Simulation summary

At the r²SCAN level, Hg4SO4 in C2/c, #15 shows a ΔH_f of -0.8 eV/atom.

According to r²SCAN, tantalum boride (TaB3) in C2/m, #12 has a ΔH_f of -0.5 eV/atom.

At the r²SCAN level, intermetallic Pa2CuSn6 in Fm-3m, #225 shows a ΔH_f of 0.0 eV/atom.

At the r²SCAN level, strontium zinc vanadium oxide (SrZnV2O7) in P21/c, #14 shows a ΔH_f of -2.6 eV/atom.

According to r2SCAN+rVV10, EuBrCl in P4/nmm, #129 has a ΔH_f of -2.5 eV/atom.

According to GGA-PBE, Sc2Zn3Al in R-3m has a ΔH_f of -0.4 eV/atom.

According to r²SCAN, CrVO4-type GaPO4 in Cmcm has a ΔH_f of -2.3 eV/atom. As measured, GaPO4 (trigonal, P3121) has a formation enthalpy of -1413 kJ/mol.

According to GGA-PBE, copper iron sulfide (Cu4FeS5) in I-4, #82 has a ΔH_f of -0.3 eV/atom.

At the r²SCAN level, gadolinium tantalum germanide (GdTa3Ge) in Pmmn, #59 shows a ΔH_f of -0.3 eV/atom.

At the r²SCAN level, intermetallic Zr2Ta2Os7Ga3 in R-3m, #166 shows a ΔH_f of -0.4 eV/atom.

According to r²SCAN, barium platinum lead fluoride (BaPtPbF) in P4/nmm, #129 has a ΔH_f of -1.9 eV/atom.

At the r²SCAN level, hafnium iron silicide (Hf2FeSi2) in Immm, #71 shows a ΔH_f of -0.7 eV/atom.

According to r²SCAN, ScTiSe2 in P-3m1 has a ΔH_f of -1.5 eV/atom.

At the r²SCAN level, Fe6BeAs in Fm-3m shows a ΔH_f of 0.0 eV/atom.

According to HSE, barium titanium nitride (BaTiN2) in P4/nmm, #129 has a ΔH_f of -1.4 eV/atom.

At the HSE level, Li2SiO3 in C2/m, #12 shows a ΔH_f of -2.6 eV/atom. When Li2SiO3 (Cmc21) is measured, the formation enthalpy is -1648.1 kJ/mol (298 K).

At the r²SCAN level, Bi2ThSbO4F5 in P21/m, #11 shows a ΔH_f of -2.6 eV/atom.

According to r²SCAN, potassium actinium fluoride (KAcF4) in P-6, #174 has a ΔH_f of -4.0 eV/atom.

According to r²SCAN, lanthanum tin germanide (La3Sn3Ge2) in Cmcm, #63 has a ΔH_f of -0.8 eV/atom.

At the r²SCAN level, strontium manganese zirconium oxide (Sr2MnZrO6) in Fm-3m, #225 shows a ΔH_f of -3.1 eV/atom.

According to r²SCAN, Cu2O(SeO4) in C2/c, #15 has a ΔH_f of -0.6 eV/atom.

At the HSE level, Y2Mo2O7 pyrochlore shows a ΔH_f of -2.7 eV/atom.

According to r²SCAN, intermetallic Fe4Co2NiIr in P4/mmm, #123 has a ΔH_f of -0.1 eV/atom.

According to GGA-PBE, indium titanium bromide (In2TiBr6) in Fm-3m, #225 has a ΔH_f of -1.0 eV/atom.

At the GGA-PBEsol level, yttrium zirconium antimonide (YZrSb) in I4/mmm, #139 shows a ΔH_f of -0.9 eV/atom.

According to r2SCAN+rVV10, cesium rubidium iodide (Cs3RbI4) in Pm-3m, #221 has a ΔH_f of -1.7 eV/atom.

According to r2SCAN+rVV10, sodium lithium phosphide (NaLi2P) in Fm-3m, #225 has a ΔH_f of -0.7 eV/atom.

According to r2SCAN+rVV10, BiInO3 in Pnma has a ΔH_f of -1.6 eV/atom.

At the r²SCAN level, lithium yttrium iodide (Li3YI6) in C2, #5 shows a ΔH_f of -1.5 eV/atom.

At the r²SCAN level, Heusler Au2MnIn shows a ΔH_f of -0.3 eV/atom.

According to r2SCAN+rVV10, NbMoSe2I2 in Imm2, #44 has a ΔH_f of -0.7 eV/atom.

At the r²SCAN level, Li5CSe2 in C2/m, #12 shows a ΔH_f of -1.1 eV/atom.